Computed values

We ran HSE06 on ZnInS2Cl (I-4) and found that its calculated bandgap energy is 3.02 eV.
We ran r2SCAN on AuNb29N50 (Amm2) and found that its calculated bandgap energy is 0.00 eV.
We ran HSE06 on Bi<sub>2</sub>InTaO<sub>7</sub> (Imma, orthorhombic) and found that its calculated bandgap energy is 3.25 eV. Measurements on Bi2InTaO7 (Fd-3m) find a band gap of 2.81 eV.
When Li<sub>12</sub>Sn<sub>4</sub>H (Pm, monoclinic) (without spin polarization) is calculated with r2SCAN, the calculated bandgap energy is 0.00 eV.